1. NbMoTi4Si2C8 in Pm: PET-OMat-S (machine-learned potential) volume 12.6 Å³ per atom
2. SnSeHBr in R3m: r2SCAN+D3(BJ) density 5.811 g/cm³, mean distance to the nearest neighbour 2.468 Å, lattice constant a 3.674 Å, mean distance from the Sn site to its 3 nearest neighbours 2.149 Å
3. SnS2 in R-3m: r2SCAN+rVV10 shear modulus (Hill average) 22.89 GPa, Young's modulus (Hill average) 56.61 GPa, elastic constant C11 135.4 GPa, elastic constant C12 35.70 GPa, elastic constant C13 11.37 GPa
4. TaNb2CrN4 in R3m: BEEF-vdW magnetic moment 0.29 μB per atom
5. CsGeBiCl6 in P312: AM05 (remark: doubtful: it includes the strain energy of another functional's geometry) formation energy -1.17 eV per atom
6. YFeNi4 in F-43m: r2SCAN density 7.876 g/cm³, mean distance to the nearest neighbour 2.539 Å, lattice constant a 6.840 Å, mean distance from the Fe site to its 16 nearest neighbours 2.865 Å
7. YPd in Cmcm: rSCAN density of states within about 0.2 eV of the Fermi level 0.655 states/eV per atom, mean Fermi velocity 4.898 10⁵ m/s
8. Sn2Pb7Si in Cm: PBEsol volume 37.3 Å³ per atom
9. SrZrFe4Ge4 in C2/m: MACE-MPA-0 (machine-learned potential) (remark: doubtful: it relaxed to a cell whose proportions differ from the given one's by over 8%) bulk modulus 84 GPa
10. Ni2FeCo in I-4m2: PBEsol formation energy -0.02 eV per atom
11. KAlSe2 in I4/mcm, -1.2% biaxial strain in the (001) plane: r2SCAN (remark: doubtful) hole mass (harmonic mean over directions) 0.807 m_e
12. VFe5Cu2 in I4/mmm: rMS-RPBEl (remark: doubtful) magnetic moment 1.39 μB per atom
13. Sc5Ru4In in P4/mmm: HSEsol+SOC theoretical band gap 0.00 eV
14. rocksaline MgMoN2: MS2 formation energy -0.98 eV per atom
15. ordered AgAl0.5Ga0.5Te2 in I-4: PBEsol+D3 electron effective mass 0.08 electron masses
16. CaAgAsS4 in I-4: SevenNet-0 (machine-learned potential) formation energy -0.58 eV per atom